Calculated properties

Q: What does r2SCAN give for Ca8Pd2Zn (Cm)?
A: The D(E$_F$) is 0.74 per eV per atom.

Task: estimate the r2SCAN result for orthorhombic Sn$_3$Sr$_2$ (Immm).
Answer: strontium electric field gradient (V$_{zz}$) -1.62 ×10²¹ V/m², η$_Q$(Sr) 0.89, size of the Sr NMR quadrupolar coupling C$_Q$ 12.0 MHz and highest-frequency Sr NQR line 1.86 MHz

Task: estimate the HSE06 result for monoclinic Bi$_3$BrSe$_4$ (C2/m).
Answer: calculated minimum direct band gap 1.60 eV, bandgap calculated with spin–orbit coupling (SOC) 1.01 eV and calculated direct band gap with SOC 1.04 eV

Q: What does r2SCAN give for orthorhombic Ca$_3$InN$_3$ (Cmcm)?
A: The DOS effective mass m$_d$* of the conduction band is 0.26 m0, the effective conduction band density of states (300 K) is 3.4e+18 cm⁻³, the energy separation between the two lowest conduction bands is 1.26 eV, the hole effective mass is 0.70 m0, the valence-band density-of-states effective mass is 1.4 m0 and the effective density of states at the valence band edge at 300 K is 4.1e+19 cm⁻³.

Q: What does r2SCAN give for Sr3LaAl8 (R3m)?
A: The width of the energy range where the principal components of Re ε differ in sign is 0.00 eV and the mean interband ε″ (800–2500 nm) is 43.

Task: estimate the r2SCAN+rVV10 result for monoclinic BiLaSe$_3$ (P2$_1$/m).
Answer: hole mass 15° off the c-axis 0.63 m0, hole effective mass along the b axis 0.94 m0 and hole effective mass at 15° from the normal to the bc plane 4.0 m0

Task: estimate the HSE06 result for NiF3 (C2/m).
Answer: max. abs. magnetic moment per Ni atom (within atomic spheres) 0.87 Bohr magnetons

Task: estimate the r2SCAN result for Sr2Ni3AgSb4 (P-4m2).
Answer: 5p-projected electron count per Sb site in the occupied bands 4.0 and centre of gravity of the occupied Sb 5p states with respect to the Fermi energy -3.29 eV